rev-vdW-DF2 predicts that the reaction Ru(acac)2(CO)2* → Ru(CH3C(O)CHC(CH2)O)(acac)(CO)2* + H* on Ru(0001) precovered with 7.5 H per nm² (1.59 nm² cell, acac: acetylacetonate) (remark: this method missed its lab check on clean surfaces' barriers) has a forward barrier Ea,fwd, referenced to the adsorbed reactant of 0.15 eV and a transition-state energy relative to that on the clean surface, both referenced to the gas phase of 0.41 eV.